DFT results

Task: estimate the r²SCAN result for a (21-30) slab of hexagonal Sr2Pt3In4 (#189) (Sr termination above SrIn).
Answer: work function Φ 3.12 eV